Simulation summary

| formula | space group | theory | remark | ΔH<sub>mix</sub> relative to Na<sub>3</sub>P (Fm-3m) and Na<sub>3</sub>Sb (Fm-3m) [meV/atom] |
|---|---|---|---|---|
| orthorhombic Na<sub>9</sub>Sb<sub>2</sub>P | Immm | r²SCAN | doubtful: it includes the strain energy of another functional's geometry | 3.593 |